Simulation summary

| formula | space group | case | theory | remark | result |
|---|---|---|---|---|---|
| C1 V3(100) surface | Pnma, orthorhombic | 8.2 Å thick film | HSE06 | - | calculated VBM–CBM gap 0.00 eV |
| Au1 Ta1 | - | thin film exposing the (101) face, film thickness ~12 Å, {111}-oriented with respect to the parent cubic axes, V in place of the outermost Ta | GAM | - | calculated VBM–CBM gap 0.00 eV |
| Hf1 Sc1 Zn2(110) surface | Fm-3m, cubic | 9.3 Å thick film | HISS | - | work function 4.13 eV |
| 6H-Ba₃CaRu₂O₉ | - | neutral antisite Ca on the Ba sublattice (site 1 of 2), 30 atoms per supercell | GGA-PBEsol | not the ground state; doubtful: a missing or small moment may come from starting with too little spin, or none | total spin magnetic moment of the cell 7.998 μB; largest atomic spin magnetic moment 1.017 μB |
| Hf4 N5 | I4/m, tetragonal | substitutional P impurity at the N site (4-fold site), 1 out of 20 | BEEF-vdW | - | DOS near E_F (about ±0.4 eV) 0.195 states/eV per atom |
| Cl8 F1 Re3 | Cm, monoclinic | well-separated dopants | rVV10 | - | calculated largest spacing between adjacent energy levels near the Fermi level 0.798 eV; calculated E_gap (HOMO-LUMO) 0.798 eV |
| Fe1 Ga1 Pt3(100) surface | C2/c, monoclinic | 6.5 Å thick film | HSE06 | - | DOS near E_F (about ±0.2 eV) 0.251 states/eV per atom; largest atomic spin magnetic moment 3.711 μB |
| Cs1 I5 Rb4(100) surface | Immm, orthorhombic | 7.8 Å thick film | optB88-vdW | doubtful: it includes the strain energy of another functional's geometry | surface energy per unit area 0.26 J m⁻² |
| CsBr3 | R-3m | Se substituting for Br (2-fold site), 1 in 24 | PBE0-1/3 | - | total spin magnetic moment of the cell 1 μB; largest atomic spin magnetic moment 0.509 μB |
| gamma-indium monoselenide | R3m, rhombohedral | ultrathin sheet, 1 ML | HSE06+D3 | - | cleavage energy E_cl 0.19 J m⁻² |
| Ta2Co3 | Fdd2 | - | GGA-PBEsol | - | mean atomic volume 13.0 A^3/atom |
| TiGa | P-1 | - | LDA | - | DOS near E_F (about ±0.4 eV) 0.790 states/eV per atom |